DFT results

Zr2CoNiSi2 (C2/m)
functional: r2SCAN meta-GGA
ρ_calc: 6.706 g cm⁻³
mean nearest-neighbour (NN) spacing: 2.463 Å
a: 9.628 Å
cell parameter along the b axis: 3.601 Å
cell parameter along the c axis: 5.089 Å
angle β between the conventional lattice vectors a and c: 90.23 °

NiB4 (R-3m), -1.6% biaxial strain in the (0001) plane
functional: DFT-LDA
volume per atom: 6.9 A^3/atom

CaAuAs (P4/nmm)
functional: r2SCAN meta-GGA
remark: doubtful
E − E(P-6m2): 148.8 meV atom⁻¹

trigonal Tl2PtF6 (#164), uniaxial [1-100] strain of +1.5%
functional: HSE06 hybrid DFT
onset of the high-absorption region (α ≥ 10/μm): 4.074 eV
reflectance R at λ = 589 nm: 9.613 %
n(589 nm): 1.899
extinction coefficient κ (λ = 589 nm): 0.000
n(193 nm): 2.220
extinction coefficient κ (λ = 193 nm): 0.061

rhombohedral WCdMg3O6 (#160)
functional: PET-OMat-S (machine-learned potential)
G_H: 30.59 GPa
E_Hill: 84.03 GPa
stiffness matrix element C11: 165.5 GPa
stiffness matrix element C12: 124.3 GPa
stiffness matrix element C13: 54.82 GPa
stiffness matrix element C33: 202.1 GPa

monoclinic Ni3Pt2Co2 (#12), uniaxial [010] strain of +2.4%
functional: DFT-LDA
mean density of states in a window of roughly ±0.2 eV centred on E_F: 1.183 states/eV per atom
near-E_F spin polarization: -60.65 %
max. atomic spin moment m_s: 1.707 Bohr magnetons

Ag2AsOF5 (Imm2), +2% biaxial strain in the (001) plane, other dimensions held
functional: DD-RSH-CAM
calculated E_g^dir: 6.584 eV
median energy of optical transitions: 16.37 eV

monoclinic bismuth phosphide (BiP) (#12), under an applied pressure of 0.5 GPa
functional: HSE06 hybrid DFT
mean density of states in a window of roughly ±0.2 eV centred on E_F: 0.176 states/eV per atom

orthorhombic Rh13Cr3 (#38)
functional: PET-OMat-S (machine-learned potential)
G_H: 131.4 GPa
E_Hill: 325.1 GPa
ν_H: 0.236
longitudinal sound velocity v_l (polycrystalline): 5.809 km s⁻¹
transverse sound velocity v_t of the polycrystalline aggregate: 3.413 km s⁻¹
Debye temperature from elastic constants: 470.2 K

cubic silver tetracyanoborate (AgBC4N4) (#215), under an applied pressure of 6 GPa
functional: GLLB-SC
calculated E_g^dir: 6.993 eV

monoclinic ZnLaSi2 (#11), uniaxial [100] strain of -0.75%
functional: PET-OMat-S (machine-learned potential)
energy relative to the unstrained structure: 0.269 meV atom⁻¹
uniaxial stress (+ tensile, − compressive): -0.493 GPa

2H-tungsten telluride (#194), uniaxial [11-20] strain of -0.75%
functional: HSE06 hybrid DFT
median energy of optical transitions: 4.149 eV